DFT results

* tetragonal SrHfO₃ (I4/mcm, tetragonal), In(Sr), 1 in 8: PBEsol substitution energy 5.4 eV
* GaNbO4 (C2/m), Se substituting for O (site 1 of 4), 1 in 24: r²SCAN substitution energy 5.1 eV
* HfNi₂As₂ (P3̄m1, trigonal), Cu(Ni), 1 in 12: r²SCAN substitution energy 0.4 eV
* TiW₇ (P4/mmm, tetragonal), vanadium at the Ti position, 1 in 4: r²SCAN substitution energy 0.0 eV
* In3Al4As4Sb3 (Cm), Mg substituting for Al (site 4 of 4), 1 in 12: PBEsol substitution energy 0.2 eV
* B2 RuSi, Sb(Si), 1 in 16: LDA (remark: doubtful) substitution energy 2.8 eV
* Cd₃Zn₄O₇ (Cm, monoclinic), Mg(Zn) (site 1 of 4), 1 in 12: PBEsol substitution energy -2.4 eV
* ThIrAl (P31m, trigonal), Ru(Ir) (next to 3 Al and 6 Th), 1 in 9: HSE06 substitution energy 1.0 eV